When a surface Mo atom (bonded to 10 Mo, and to Se of the adsorbate; level with the adsorbate-free surface's top heavy atom; one of 3 alike) beside reacted H2Se (split into Se (on Mo) and 2 × H (on Mo)) on bare Mo(110) slab (0.89 nm⁻² coverage) is calculated with r2SCAN ΔSCF on r2SCAN+rVV10 geometries (remark: its lab check passed, but had no case like this; other products may be lower), the Fermi-referenced Mo 3d5/2 XPS binding energy calibrated to a single measured peak is 227.78 eV, the XPS chemical shift of Mo 3d5/2 from the substrate component is -0.12 eV, the initial-state Mo 3d5/2 chemical shift referenced to the substrate signal is -0.01 eV and the final-state (screening) contribution to the Mo 3d5/2 binding energy shift from the substrate line is -0.11 eV.